Crystal & Space group & Theory & Cell volume per atom [A^3/atom] \\
\hline
Sn3Si2GeO12 & No. 3 & SevenNet-0 (machine-learned potential) & 17 \\
AlInGa6P4As4 & No. 1 & GFN1-xTB (tight binding) & 23 \\
CdZnCl4 & C2/m & MACE-MPA-0+D3(BJ) (machine-learned potential) & 23 \\
Mg5Zn3 & Amm2 & PBE & 19 \\